First-principles data

Calculations on the (100) facet of YTiIr2Al (I-4m2) (film thickness 6.0 Å) with HSE06 yield a density of states within about 0.2 eV of the Fermi level of 0.288 states/eV per atom. With SG4, we obtain for Ni5SiSeS (Cmcm) a density of states within about 0.4 eV of the Fermi level of 0.562 states/eV per atom.